DFT results

[r2SCAN+rVV10] CdTe in R-3m: hole effective mass in the ab plane = 3.0 m_0, effective hole mass along the crystallographic c axis = 0.17 m_0 [observed: CdTe (F-43m): hole mass 0.72 m_e; CdTe (zincblende, F-43m): hole mass 0.75 m_e]
[DFT-r2SCAN] BeAl2S4 in I-4: hole effective mass in the ab plane = 1.1 m_0, effective hole mass along the crystallographic c axis = 2.6 m_0
[r2SCAN+rVV10] monoclinic C22H12Cl2 in P2_1/c: m*h,b = 0.98 m_0, m*h,a = 13 m_0
[r2SCAN+U] trigonal TbCrTeO6 in P-31c: hole effective mass in the ab plane = 4.2 m_0, effective hole mass along the crystallographic c axis = 6.0 m_0
[r2SCAN+U+rVV10] rhombohedral Na2V3Br8 in R-3m: hole effective mass in the ab plane = 14 m_0
[r2SCAN+rVV10] trigonal Rb3KMg2Cl8 in P-3m1: hole effective mass in the ab plane = 29 m_0, effective hole mass along the crystallographic c axis = 35 m_0
[DFT-r2SCAN] Rb3NaV2O7 in C2/m: [10−1] hole mass = 3.3 m_0, m*h,b = 5.7 m_0, effective mass of holes in a direction inclined at 21° to [101] = 22 m_0
[r2SCAN+rVV10] triclinic C8H9BrN2O4 in P-1: m*h,b = 10 m_0
[DFT-r2SCAN] orthorhombic AgGa(SeO3)2 in Pnma: m*h,b = 2.4 m_0, m*h,a = 27 m_0, effective hole mass along the crystallographic c axis = 36 m_0
[DFT-r2SCAN] triclinic TaO2(OH) in P1: effective mass of holes in a direction inclined at 14° to [1−11] = 2.0 m_0, effective mass of holes in a direction inclined at 19° to [011] = 2.7 m_0, effective mass of holes in a direction inclined at 5° to [110] = 8.2 m_0
[r2SCAN+rVV10] rhombohedral KLaPo2 in R-3m: hole effective mass in the ab plane = 0.51 m_0, effective hole mass along the crystallographic c axis = 2.0 m_0
[DFT-r2SCAN] rhombohedral Li4Y3AsS8 in R-3m: hole effective mass in the ab plane = 0.58 m_0, effective hole mass along the crystallographic c axis = 1.1 m_0
[r2SCAN+U] trigonal KCoSbF6 in P3: hole effective mass in the ab plane = 3.3 m_0
[r2SCAN+rVV10] monoclinic C12H11N3O in P2_1: mh* (13° from a) = 2.7 m_0, effective mass of holes at 13° to the ab-plane normal = 6.1 m_0, m*h,b = 7.5 m_0
[r2SCAN+rVV10] Cu2BrCl3 in C2/m: m*h,b = 0.34 m_0
[DFT-r2SCAN] monoclinic YbIrF7 in P2_1: effective hole mass along a direction tilted 3° from the c axis = 18 m_0, m*h,b = 25 m_0